{"formula": "C5H5O3N", "sg": "P-1, No. 2", "xc": "r²SCAN+rVV10", "mean Bader charge (C) [e]": 0.55, "mean Bader charge (H) [e]": 0.21, "mean Bader charge (O) [e]": -1.08, "mean Bader charge (N) [e]": -0.55}
{"formula": "ordered BaIn0.25Ga0.75", "sg": "Pmm2, No. 25", "xc": "r²SCAN", "resistivity times mean free path along worst axis [×10⁻¹⁶ Ω m²]": 52.3, "spin polarisation of current [%]": -20}
{"formula": "SrDyIO6", "sg": "P-31c", "xc": "r²SCAN", "electron density of states mass [m_e]": 0.69, "effective density of conduction states at 300 K [per cm³]": 1.4e+19, "distance to the next conduction band [eV]": 0.37, "hole mass [m_e]": 6.0, "hole density of states mass [m_e]": 9.1, "effective density of valence states at 300 K [per cm³]": 6.9e+20}
{"formula": "W3O8", "sg": "Pbam", "xc": "r²SCAN+U", "elastic constant (C44) [GPa]": 48.8, "elastic constant (C55) [GPa]": 73.5, "elastic constant (C66) [GPa]": 48.0}
{"formula": "CaMnF4", "sg": "P4/nbm", "xc": "r²SCAN+U", "electrons per atom (filled shells, Mn 3d)": 5.1, "band centre from the valence band top (filled shells, Mn 3d) [eV]": -1.22, "electrons per atom (filled shells, F 2p)": 5.8, "band centre from the valence band top (filled shells, F 2p) [eV]": -3.50}
{"formula": "Ca2Cu3AgSn4", "sg": "P-4m2, No. 115", "xc": "r²SCAN", "colour CIELAB (L*)": 73, "colour CIELAB (a*)": 18, "colour CIELAB (b*)": 1, "colour CIELAB (C*)": 18}
{"formula": "CsNaMg2As2", "sg": "P4mm, No. 99", "xc": "r²SCAN+rVV10", "mean Bader basin volume (Cs) [Å³]": 43.0, "mean Bader basin volume (Na) [Å³]": 12.7, "mean Bader basin volume (Mg) [Å³]": 6.8, "mean Bader basin volume (As) [Å³]": 51.0}
{"formula": "HgP2", "sg": "P-3m1", "xc": "r²SCAN+rVV10", "computed least direct gap with spin-orbit coupling [eV]": 0.45}
{"formula": "Ca2Ir4ZnSi3", "sg": "P-4m2", "xc": "r²SCAN", "plasma frequency [eV]": 3.72, "rms Fermi velocity [×10⁵ m/s]": 5.43, "resistivity times mean free path [×10⁻¹⁶ Ω m²]": 19.6, "lowest plasma frequency [eV]": 3.13, "highest plasma frequency [eV]": 3.99, "resistivity times mean free path along best axis [×10⁻¹⁶ Ω m²]": 16.9}
{"formula": "(NH4)2TiP4O13", "sg": "P-1", "xc": "r²SCAN+rVV10", "hole density of states mass [m_e]": 13, "effective density of valence states at 300 K [per cm³]": 1.1e+21, "distance to the next valence band [eV]": 0.00}
{"formula": "ZnP3", "sg": "Pmmn, No. 59", "xc": "r²SCAN", "shear modulus [GPa]": 57.5, "Young's modulus [GPa]": 139, "Poisson ratio": 0.21, "density [g/cm³]": 3.55, "hydrostatic bulk modulus [GPa]": 76.7, "universal anisotropy index": 0.61}
{"formula": "Nb6Rh5Ir", "sg": "Immm, No. 71", "xc": "r²SCAN", "volume [Å³ per atom]": 15.7}
{"formula": "BaAg3In4", "sg": "P4/mmm, No. 123", "xc": "r²SCAN", "nearest neighbours (Ag–Ag) [Å]": 2.77, "nearest neighbours (Ag–In) [Å]": 2.86, "nearest neighbours (Ba–Ag) [Å]": 3.61}
{"formula": "NaScSiS4", "sg": "P2_1/m, No. 11", "xc": "r²SCAN", "field gradient Vzz (Na) [×10²¹ V/m²]": -0.34, "field gradient's asymmetry (Na)": 0.27, "quadrupole coupling size (Na) [MHz]": 0.857, "highest NQR line (Na) [MHz]": 0.434, "field gradient Vzz (Sc) [×10²¹ V/m²]": 3.35, "field gradient's asymmetry (Sc)": 0.82}
{"formula": "Mn2Ni3Ir3", "sg": "Pmmm, No. 47", "xc": "r²SCAN", "electrons per atom (filled shells, Mn 3d)": 5.6, "band centre from the Fermi level (filled shells, Mn 3d) [eV]": -2.87, "electrons per atom (filled shells, Ni 3d)": 8.8, "band centre from the Fermi level (filled shells, Ni 3d) [eV]": -2.05, "electrons per atom (filled shells, Ir 5d)": 8.0, "band centre from the Fermi level (filled shells, Ir 5d) [eV]": -3.46}
{"formula": "Sr2ZnBiP", "sg": "Cmc2_1, No. 36", "xc": "r²SCAN+rVV10", "computed band gap with spin-orbit coupling [eV]": 0.00}
{"formula": "PbCuScSe3", "sg": "Cmcm, No. 63", "xc": "r²SCAN shifted to the HSE06 gap + spin-orbit coupling", "computed onset above band gap [eV]": 0.58, "onset of direct absorption at 10 per μm [eV]": 2.16, "direct absorption at 589 nm [per μm]": 6.8, "efficiency of an ideal solar cell 0.5 μm thick by direct absorption [%]": 16.3}
{"formula": "MnFe", "sg": "Pmmn, No. 59", "xc": "r²SCAN", "log moment slope with log volume": 0.79, "hydrostatic bulk modulus [GPa]": 120}
{"formula": "α-cupric nitrate", "xc": "r²SCAN", "mean electron effective mass [electron masses]": 14.00}
{"formula": "Rb2NpSnSe4", "sg": "P2/m, No. 10", "xc": "r²SCAN+rVV10 shifted to the HSE06 gap", "refractive index at 589 nm (along c)": 2.57, "refractive index at 589 nm (perpendicular to the bc plane)": 2.66, "refractive index at 589 nm (along b)": 2.74}
{"formula": "SrLaY2Se4", "sg": "P2/m, No. 10", "xc": "r²SCAN+rVV10", "volume [Å³ per atom]": 26.1}
{"formula": "K2NpPu2S6", "sg": "C2/m, No. 12", "xc": "r²SCAN+rVV10", "largest spin moment within a sphere [μB]": 4.68}
{"formula": "CaMnTi2N4", "sg": "Cmcm", "xc": "r²SCAN", "plasma frequency [eV]": 1.94, "rms Fermi velocity [×10⁵ m/s]": 2.08, "resistivity times mean free path [×10⁻¹⁶ Ω m²]": 29.8, "lowest plasma frequency [eV]": 1.22, "highest plasma frequency [eV]": 2.83, "resistivity times mean free path along best axis [×10⁻¹⁶ Ω m²]": 15.6}
{"formula": "BaZnBi2", "sg": "P4/nmm, No. 129", "xc": "r²SCAN+rVV10", "absorption of a small sphere in water (400 to 700 nm) [μm²/μm³]": 10, "absorption of a small sphere in water (700 to 1350 nm) [μm²/μm³]": 9.5}
{"formula": "Ca(NH3)2Cl2", "sg": "Imma, No. 74", "xc": "r²SCAN+rVV10", "bulk modulus [GPa]": 20}
{"formula": "Pd2VTe3", "sg": "P2_1/m, No. 11", "xc": "r²SCAN+rVV10", "sizes of spin moments (with spin-orbit coupling, V) [μB]": 1.31}
{"formula": "CuGa5Te8", "sg": "C2, No. 5", "xc": "r²SCAN+rVV10", "formation energy [eV per atom]": -0.37}
{"formula": "Sr2Ca2IrO6", "sg": "C2, No. 5", "xc": "r²SCAN", "net magnetic moment [μB per atom]": 0.09}
{"formula": "C7H5Cl2NO2", "sg": "P2_12_12_1, No. 19", "xc": "HSE06", "computed band gap [eV]": 4.70}
{"formula": "YTaON2", "sg": "Pnma, No. 62", "xc": "r²SCAN", "electron density of states mass [m_e]": 0.73, "effective density of conduction states at 300 K [per cm³]": 1.6e+19, "distance to the next conduction band [eV]": 0.00, "hole mass [m_e]": 0.40, "hole density of states mass [m_e]": 1.2, "effective density of valence states at 300 K [per cm³]": 3.4e+19}
{"formula": "Zr4PTe5", "sg": "C2/m, No. 12", "xc": "r²SCAN+rVV10", "shear modulus [GPa]": 39.9, "Young's modulus [GPa]": 97.6, "Poisson ratio": 0.22, "density [g/cm³]": 6.46, "hydrostatic bulk modulus [GPa]": 58.6, "universal anisotropy index": 0.35}
{"formula": "Tl2MnI2Br4", "sg": "C2/m, No. 12", "xc": "r²SCAN+U+rVV10", "nearest neighbours (Mn–Br) [Å]": 2.45, "nearest neighbours (Mn–I) [Å]": 2.95, "nearest neighbours (Tl–Br) [Å]": 3.41}